crystal & space group & system & functional & result \\
\hline
ordered PtS0.25SeTe0.75 & Pm & freestanding sheet, 1 monolayer & r²SCAN+D3(BJ) & cleaving energy 0.53 J m-2 \\
LaRuGe & P4/nmm & (100) surface, 17.2 Å film & DFT-PBEsol & specific surface energy 1.31 J m-2 \\